Computed values

Within r²SCAN, Li2CdZrSe4 in #10 is found to have an electron band mass of 0.54 m0. Within r2SCAN+rVV10, C14H10N2O6V in P-1 is found to have a calculated E_g^dir of 1.89 eV. NbNi2Cu in #59 was studied in r²SCAN, where its bulk modulus equals 214 GPa. Within r2SCAN+U+rVV10 shifted to the HSE06 gap, Tl2CoCl4 in #11 is found to have an E_onset (direct absorption, α = 1/μm) of 4.11 eV, a calculated onset energy in excess of the band gap E_g of 0.06 eV, an E_onset (direct absorption, α = 10/μm) of 5.19 eV, an α_dir(589 nm) of 0.00 per μm and a theoretical maximum power conversion efficiency of a 0.5 μm thick solar cell from direct absorption of 0.0 %. Within r2SCAN+rVV10, Cs2NaAmBr6 in #225 is found to have an electron band mass of 4.50 m0. Y2ScN3 in #71 was studied in r²SCAN, where its Y 4d orbital occupancy per atom equals 1.4, its DOS-weighted average of E − E_VBM over occupied Y 4d states equals -2.21 eV, its Sc 3d orbital occupancy per atom equals 1.3, its DOS-weighted average of E − E_VBM over occupied Sc 3d states equals -2.00 eV, its N 2p orbital occupancy per atom equals 4.2 and its DOS-weighted average of E − E_VBM over occupied N 2p states equals -1.98 eV. Within r²SCAN, SrFe2Ge2 in #12 is found to have a 4d-projected local density of states at the Fermi level per eV per strontium atom of 0.17, a 3d-projected local density of states at the Fermi level per eV per iron atom of 0.63, a 4s-projected local density of states at the Fermi level per eV per germanium atom of 0.014 and a 4p-projected local density of states at the Fermi level per eV per germanium atom of 0.17. Pd2AuGa8 in C2/m was studied in r²SCAN, where its bandwidth of hyperbolic dispersion equals 0.00 eV and its average imaginary part of the interband relative permittivity (800–2500 nm) equals 58. Within r²SCAN, CaRhPdAs2 in #119 is found to have a L* of 73, a color coordinate a* of 2, a CIE 1976 b* coordinate of 5 and a colour coordinate C* (CIELAB) of 5. SrYMgIn in F-43m was studied in r²SCAN, where its Drude plasma energy ħΩ_p equals 2.94 eV, its square root of the mean-square Fermi velocity equals 4.13 ×10⁵ m/s and its product of electrical resistivity ρ and carrier mean free path λ equals 25.6 ×10⁻¹⁶ Ω m². Cs2Tl3Bi in C2/c was studied in r²SCAN, where its electric field gradient V_zz at Cs equals 3.36 ×10²¹ V/m², its EFG asymmetry (Cs) equals 0.98, its absolute value of eQV_zz/h at the cesium nucleus equals 0.279 MHz, its position of the highest-frequency peak in the cesium NQR spectrum equals 0.054 MHz, its electric field gradient V_zz at Bi equals -36.0 ×10²¹ V/m² and its EFG asymmetry (Bi) equals 0.74. Y3Rh9In3Si2 in #189 was studied in r²SCAN, where its electric field gradient V_zz at Si equals -1.96 ×10²¹ V/m² and its EFG asymmetry (Si) equals 0.00. CsKTl2I4 in P2/m was studied in HSE, where its calculated E_g^dir equals 3.67 eV, its calculated band gap in the presence of spin-orbit coupling equals 3.27 eV and its calculated spin-orbit-corrected direct band-gap energy equals 3.30 eV. Within HSE, Ag3MnBr8 in #12 is found to have a max abs(m) in Mn atomic spheres of 4.53 Bohr magnetons, a max abs(m) in Ag atomic spheres of 0.31 Bohr magnetons and a max abs(m) in Br atomic spheres of 0.26 Bohr magnetons. Y4ZrAl5 in P4/mmm was studied in r²SCAN, where its free-carrier plasma energy without interband screening equals 3.11 eV, its minimum Drude plasma frequency over polarization directions equals 2.46 eV, its lowest plasmon frequency equals 14.04 eV, its LSPR quality factor −ε′/ε″ (λ = 633 nm) equals 0.05, its opaque-surface solar absorptance α_sol equals 42 % and its visible light transmittance of a 10 nm film equals 18 %. Within r2SCAN+rVV10, CaRhBi2 in #63 is found to have a closest Rh–Bi contact distance of 2.80 Å and a closest Ca–Rh contact distance of 3.14 Å. Within r²SCAN, AgMnS2 in P-1 is found to have a formation enthalpy of -0.62 eV/atom. Within r²SCAN, strontium aluminate in #62 is found to have an electric field gradient V_zz at Sr of 11.7 ×10²¹ V/m², an EFG asymmetry (Sr) of 0.69, an absolute value of eQV_zz/h at the strontium nucleus of 86.1 MHz and a position of the highest-frequency peak in the strontium NQR spectrum of 13.8 MHz. Within r²SCAN, Mg3Zr13 in Amm2 is found to have a Zr 4d orbital occupancy per atom of 3.2 and a normalized first moment of the occupied Zr 4d projected density of states about E_F of -1.36 eV. Within r2SCAN+U, KSrNpBr6 in #163 is found to have a volume of 39.9 Å3/atom. Sr3La3MgTe8 in #166 was studied in r2SCAN+rVV10, where its closest Mg–Te contact distance equals 3.08 Å, its closest La–Te contact distance equals 3.22 Å and its closest Sr–Te contact distance equals 3.27 Å. Within r²SCAN, Pd4CuTe in #63 is found to have a L* of 82, a color coordinate a* of -1, a CIE 1976 b* coordinate of 6 and a colour coordinate C* (CIELAB) of 7. Within r2SCAN+U, CuFeO(PO4) in #62 is found to have an electron density-of-states effective mass of 13 m0, a CB effective density of states at 300 K of 1.2e+21 per cm³, an energy separation to the next conduction band of the same spin of 0.07 eV, a m_h* of 5.5 m0, a hole density-of-states effective mass of 5.1 m0 and a N_V (300 K) of 2.9e+20 per cm³. Nb2RuB2 in #71 was studied in r²SCAN, where its L* equals 78, its color coordinate a* equals 1, its CIE 1976 b* coordinate equals 0.00 and its colour coordinate C* (CIELAB) equals 1. Ag2SbTeSe2 in #36 was studied in r2SCAN+rVV10, where its average QTAIM charge of Ag equals 0.29 e, its average QTAIM charge of Sb equals 0.80 e, its average QTAIM charge of Te equals -0.28 e and its average QTAIM charge of Se equals -0.56 e. Within r2SCAN+U, VWO4 in I41md is found to have an electron band mass of 2.00 m0. Sc4C2BiS in P-6m2 was studied in r²SCAN, where its modulus of rigidity (G) equals 70.3 GPa, its Young's modulus equals 174 GPa, its negative ratio of transverse to axial strain equals 0.24, its density equals 5.41 g/cm^3, its bulk modulus equals 110 GPa and its universal anisotropy factor A_U equals 0.15. Within r²SCAN, Hf3Co2Pd in #123 is found to have an electric field gradient V_zz at Co of -0.67 ×10²¹ V/m², an EFG asymmetry (Co) of 0.00, an absolute value of eQV_zz/h at the cobalt nucleus of 6.85 MHz, a position of the highest-frequency peak in the cobalt NQR spectrum of 1.47 MHz, an electric field gradient V_zz at Pd of -3.76 ×10²¹ V/m² and an EFG asymmetry (Pd) of 0.00. RbInNpCl6 in #102 was studied in r2SCAN+rVV10, where its m_e* in the ab plane equals 32 m0. LaCu2Al10 in #69 was studied in r²SCAN, where its elastic stiffness constant C11 equals 163 GPa, its elastic stiffness constant C12 equals 53.8 GPa, its elastic stiffness constant C13 equals 62.1 GPa, its elastic stiffness constant C22 equals 177 GPa, its elastic stiffness constant C23 equals 73.7 GPa and its elastic stiffness constant C33 equals 102 GPa. infinite-layer LaNiO2 was studied in r2SCAN+U, where its O 2p orbital occupancy per atom equals 4.9 and its normalized first moment of the occupied O 2p projected density of states about E_F equals -4.79 eV. Within r²SCAN, NiIn3 in #63 is found to have an interband part of Im ε(ω) at a photon energy of 0.5 eV of 53, an interband part of Im ε(ω) at a photon energy of 0.75 eV of 60, an interband part of Im ε(ω) at a photon energy of 1 eV of 65, an interband part of Im ε(ω) at a photon energy of 1.25 eV of 54, an interband part of Im ε(ω) at a photon energy of 1.5 eV of 40 and an interband part of Im ε(ω) at a photon energy of 2 eV of 30.